DD-RSH-CAM gives Cd3ZnSe3Te [Cm] a calculated E<sub>g</sub> of 1.73 eV.